First-principles data

At the DFT-r2SCAN level, Ba4Sr2Au (C2/m) shows a volume of 57 Å³/atom. At the DFT-r2SCAN level, SrLa2MgCo (P4/mmm, No. 123) shows an interstitial electron count per f.u. of 0.08.